{"formula": "tetragonal Cu3SbTe4", "sg": "No. 121", "case": "neutral copper-on-antimony antisite defect (CuSb), 40-atom simulation cell", "xc": "PBEsol", "mean density of states in a window of roughly ±0.4 eV centred on E_F [states/eV per atom]": 0.467}